Simulation summary

A Zn atom (bonded to 3 O; to 4 O without the defect; 2.48 Å from the defect) at an O vacancy (charge 0; the missing O was bonded to 1 Ga and 3 Zn; nearest metals Ga at 1.6 Å, Zn at 1.7 Å, Zn at 2.5 Å, Zn at 2.6 Å and Zn at 3.7 Å) in low-density amorphous structure of InGaZnO₄ at 5.24 grams per cubic centimetre was studied in DFT (r2SCAN) (remark: such values missed their lab check; a learned potential made the glass), where its electric quadrupole interaction constant C_Q(⁶⁷Zn) equals 52.3 MHz and its quadrupole asymmetry parameter η equals 0.19.